Simulation summary

Crystal, Symmetry, Case, Theory, Remark, Result, measured
PtS2Se2Ta, C2/m, -, PBE+D3(BJ), -, atomic volume 20.1 Å³ per atom, -
indium gallium nitride In3GaN4, P63mc, -, DFT (LDA), doubtful: it includes the strain energy of another functional's geometry, ΔE_f -0.32 eV per atom, -
Ti2HfCN2, Imm2, -0.5% uniaxial strain along [100], DFT-PBEsol, -, "density of states within about 0.2 eV of the Fermi energy 0.357 states/eV per atom; strain energy 0.350 meV/atom; σ (uniaxial, tension positive) -2.236 GPa", -
sodium aluminum telluride NaAlTe2, I4/mcm, at 1 GPa, DFT-PBEsol, -, calculated lowest direct bandgap 1.220 eV, -
zirconium titanium oxide ZrTiO4, P21, uniaxial strain ε = +1.5% along [010], PET-OMat-S (machine-learned potential), -, atomic volume 11.0 Å³ per atom, -
CuAlW2O8, P2, on the lattice of CuGaW2O8, DFT-PBEsol, -, nearest-neighbor distance averaged over all atoms 1.889 Å; mean distance between the aluminum site and the 6 closest atoms 1.948 Å, -
scandium indium nitride Sc3InN4, R-3m, uniaxial strain ε = -0.75% along [1-100], CHGNet 0.3.0 (machine-learned potential), -, "strain energy 0.346 meV/atom; σ (uniaxial, tension positive) -1.202 GPa", -
Bi4GeSnTe8, -, "sheet, uniaxial strain of +3% in the sheet plane, transverse to the shortest primitive vector", DFT (LDA), -, valence band maximum below the vacuum level 5.29 eV, -
4H-ZnS, P63mc, -0.8% biaxial strain in the (10-10) plane, DFT (LDA), -, CBM effective mass 0.17 m_e, unstrained ZnS (phase not stated): electron mass 0.28 m_e (300 K)
BrSbSe, Pnma, lattice fixed to that of SbSBr, PET-OMat-S+D3(BJ) (machine-learned potential), -, lowest q = 0 optical phonon frequency ν_opt (minus sign if imaginary) 28.57 cm^-1, -
O2Si, Ima2, -, DFT-PBE, -, lattice parameter a 9.903 Å; lattice parameter b 8.642 Å; length of lattice vector c 5.162 Å; ρ 1.807 g/cm3; nearest-neighbor distance averaged over all atoms 1.622 Å; shortest Si–X distance (X any atom) 1.616 Å, "O2Si (amorphous, quartz glass): density 2210 kg/m³ (293 K)"
AuHO, Fddd, -, PW91, -, calculated E_g 0.00 eV, -